Simulation summary

When SnPd6Mg5 (P2/m, no. 10) is calculated with r²SCAN, the a is 4.448 Å, the b is 6.501 Å, the cell parameter along the c axis is 6.994 Å, the D_calc is 7.568 g/cm³, the mean nearest-neighbour distance is 2.741 Å and the lattice angle β of the conventional cell is 107.6 °.
We ran MS-PBEl on Cl substituting for O (site 2 of 2) in ZnNaSO4F (C2/c, no. 15) (1 in 16) and found that its total magnetization of the cell is 1 μB and its maximum site-projected spin moment is 0.255 μB.